bare Mo(110), surface Mo atom (bonded to 10 Mo, and to Cl of the adsorbate; level with the adsorbate-free surface's top heavy atom; one of 9 alike) beside reacted GeCl4 (split into Ge (on Mo) and 4 × Cl (on Mo)), coverage 0.89 per nm²
functional: PBEsol ΔSCF on r2SCAN+rVV10 geometries
remark: its lab check passed, but had no case like this; other products may be lower
core-level Mo 3d5/2 binding energy (from the Fermi level, calibrated to one measured line): 227.70 eV
core-level Mo 3d5/2 binding-energy shift (relative to the substrate's own line): -0.20 eV